Calculated properties

Co2N (space group Pbcn) | r2SCAN meta-GGA | Co-3d N(EF) per eV per Co atom 0.99 | N-2p N(EF) per eV per N atom 0.18
barium yttrium oxide (space group #63) | r2SCAN meta-GGA | B/G ratio 2.09 | longitudinal sound velocity 5.95 km s⁻¹ | shear wave velocity 3.22 km s⁻¹ | vm 3.59 km s⁻¹ | Debye temperature θD 426 K | minimum lattice thermal conductivity κ_min 1.1 W/(m K)
Cs2TlBr5 (space group #62) | r2SCAN+SOC | VB spin splitting 0.00 meV | valence-band linear Rashba/Dresselhaus spin-splitting coefficient 0.00 eV Å | spin-splitting energy ΔE (CB) 0.00 meV | CB spin-splitting coefficient α 0.00 eV Å
GaSn2Bi (space group #160) | r2SCAN+rVV10 | plasma energy ħω_p 7.28 eV | RMS Fermi velocity 11.4 ×10⁵ m/s | ρλ 11.0 ×10⁻¹⁶ Ω m² | smallest principal plasma frequency 6.24 eV | max. plasma freq. 9.01 eV | resistivity scaling figure of merit ρλ for the best axis 7.60 ×10⁻¹⁶ Ω m²
CsHSi2O5 (space group #62) | r2SCAN meta-GGA | elastic stiffness constant C11 49.2 GPa | elastic stiffness constant C12 20.5 GPa | elastic stiffness constant C13 13.2 GPa | elastic stiffness constant C22 39.4 GPa | elastic stiffness constant C23 22.4 GPa | elastic stiffness constant C33 76.6 GPa
YNiPd (space group Imma) | r2SCAN meta-GGA | worst-axis ρ0λ 19.4 ×10⁻¹⁶ Ω m²
ScPtGaSi (space group #36) | r2SCAN meta-GGA | ΔHf -0.9 eV per atom
ScPdZn2 (space group Fm-3m) | r2SCAN meta-GGA | ΔHf -0.6 eV per atom